clean Rh(111), surface Rh atom (bonded to 9 Rh, and to O of the adsorbate; level with the adsorbate-free surface's top heavy atom) beside intact adsorbed RuO4, coverage 1.01 × 10¹⁴ cm⁻² by PBEsol ΔSCF on r2SCAN+rVV10 geometries (remark: its lab check passed, but had no case like this; partly dissociated, with a bond stretched by over 18%; at best metastable, as a reacted form is lower) => Rh 3d5/2 core-level binding energy relative to EF (calibrated against one experimental peak) 306.79 eV, Rh 3d5/2 binding energy shift relative to the substrate peak -0.43 eV